Calculated properties

zinc-blende GaAs (F-43m), (In_Ga–As_Ga) defect complex by r2SCAN => (2+/1+) double donor level above the valence band 0.22 eV, (1+/0) donor level above the valence band 0.61 eV
4H-SiC, (Ga_Si–F_C) defect complex by HSE06 => binding energy Eb (positive = bound) for Fermi level at the valence band maximum 2.09 eV, binding energy Eb (positive = bound) for Fermi level in the middle of the gap 1.40 eV, binding energy Eb (positive = bound) for Fermi level at the conduction band minimum 0.94 eV, binding energy Eb (positive = bound) for neutral pair from neutral constituents 3.98 eV